1. Mg2MnHf3Ir6 [No. 71]: PET-OMat-S (machine-learned potential) lowest optical-branch frequency at the BZ center (negative for an imaginary mode) 75.97 1/cm